Formula  Space group  Case  Theory  Remark  Result
fluorinated monoclinic HfO2(001), with 7.6 bridging F per nm², after adsorbing 3.8 HF per nm²  -  1.05 nm² cell  r2SCAN+rVV10  from a provisional projection; the starting surface has a lower form  baseline mean ICOHP per surviving O–Hf back bond, prior to modification, surface O that goes on to bond 1 added H -7.29 eV; ⟨ICOHP⟩ of intact O–Hf backbonds, after modification, surface O with 1 added H -4.94 eV
amorphous ZrO2  -  one Kr atom  transition-state theory on PBE0-D3(BJ) on r2SCAN+rVV10 geometries  not checked against measurements; a learned potential made the glass; may be too low, as a cell with no path isn't counted; uncertain by an order of magnitude or more; a real film may be far more permeable; in some cells a lower path may be missing, or one of the path's saddles is unconfirmed, so the barrier may be too low  log10 permeability in mol/(m s Pa) at 25 °C (dilute-gas limit, median of 4 cells) -115.4; log10 permeability in mol/(m s Pa) at 200 °C (dilute-gas limit, median of 4 cells) -78.2; log10 permeability in mol/(m s Pa) at 400 °C (dilute-gas limit, median of 4 cells) -59.3
amorphous In-Ga-Zn oxide (In:Ga:Zn = 3:1:1)  -  O atom (of a hydroxyl; neighbours In at 2.12 Å (which has 5 O), In at 2.31 Å (6 O); H at 0.979 Å; 0.98 Å from the defect) at interstitial H (charge +1; as a hydroxyl; nearest metals In at 2.5 Å, Ga at 2.6 Å, In at 2.7 Å, In at 2.7 Å and In at 2.8 Å)  r²SCAN  not checked against measurements; a learned potential made the glass; without the cell's charged background, about 0.2 eV higher per unit of positive charge; with the core hole its sign may differ  initial-state O 1s core-level binding energy shift relative to the O average in the defect-free film 0.91 eV; initial-state ΔBE(O 1s) vs. the same atom without the defect 1.39 eV
tetragonal PbTiO3  P4mm  Ru on Pb's site  r²SCAN  -  d$_{min}$(Ru–O), q = +4 1.63 angstrom; Δr(Ru) from the lattice site, q = +4 0.79 angstrom; d$_{min}$(Ru–O), q = +1 1.95 angstrom; Δr(Ru) from the lattice site, q = +1 1.18 angstrom; d$_{min}$(Ru–O), q = 0 2.01 angstrom; Δr(Ru) from the lattice site, q = 0 1.30 angstrom
initially bare anatase TiO2(101), after replacing 5.2 O per nm² by 2 Cl each  -  1.16 nm² cell  r2SCAN+rVV10  -  mean Bader charge per added chlorine atom bonded to 1 Ti -0.48 e; average Cl–Ti bond length of added Cl bonded to 1 Ti 2.227 angstrom
Σ3 (110)/(114)[1-10] asymmetric tilt grain boundary in fluorite CoSi2  -  -  PBEsol + Landauer transport  the same calculation in r2SCAN missed its lab check on pure metals' clean boundaries; a lower structure may exist  resistance-area product 1.64 fΩ m²; average electron reflection coefficient 57.0 %; Landauer conductance divided by cross-sectional area 0.3467 ×10¹⁵ S/m²
iridium (Ir)  Fm-3m, #225  Se_Ir at the ISF on the (111) plane  RPBE on r2SCAN geometries  not checked against measurements; a lower structure may be missing  E$_{seg}$ at the site nearest the fault plane, negative for binding -0.369 eV
the aqueous cleavage of the Si-N bond of Si(NH2)2F-NHSiH3 (a cluster model of silicon nitride) by HF with HCl  -  3 further explicit waters, etchant at 1 mol/L, its parts already together, associative path  LC-ωPBE-D3(BJ)/SMD//B3LYP-D4  this method missed its lab check; the change with temperature is unreliable; probably overstates the barrier, as another protonated group would leave first; ωB97M-V's Si-N barriers are far below those from measured etch rates  log10 of the Eyring rate constant per bond (s⁻¹) at 80 °C and 1 M preassociated etchant 7.2